crystal	space group	case	functional	remark	result
HfZrO₄	Pc, no. 7	S-for-O substitution (SO), O site, 2 Hf + 1 Zr neighbours at a mean 2.11 Å, net moment 0 μB at charge +2 and 1 μB at charge +1, metastable form at charge +1	HSE06	a lower electronic state was found; one charge is never the lowest (negative U); the carrier changes its orbital on the way; one vibration describes it poorly; the host also self-traps holes; such barriers missed their lab check, and real ones can be far lower	classical capture barrier from the configuration-coordinate curves (hole capture at charge +1) 0.01 eV; Marcus capture barrier (hole capture at charge +1) 0.01 eV
4H-SiC	-	Zn-for-Si substitution (ZnSi), Si h site, spin polarization 2 μB at q=0, 1 μB at q=-1, metastable at q=0 and q=-1	HISS	the spin is unsure; from an extrapolated curve; such barriers missed their lab check, and real ones can be far lower	classical capture barrier from the configuration-coordinate curves (hole capture at charge -1) 0.23 eV
β-Ga₂O₃	C2/m, no. 12	S-for-O substitution neighboring an O vacancy defect (SO–VO), 3-fold Ga-coordinated O site (mean distance 1.91 Å) and 4-fold Ga-coordinated O site (mean distance 2.01 Å), total magnetic moment 1 μB for q = +3 and 0 μB for q = +2	DD-r2SCAN	one charge is never the lowest (negative U); the same atoms are lower as another defect; the pair isn't bound at some charges; from an extrapolated curve; such barriers missed their lab check, and real ones can be far lower	classical capture barrier from the configuration-coordinate curves (electron capture at charge +3) 1.36 eV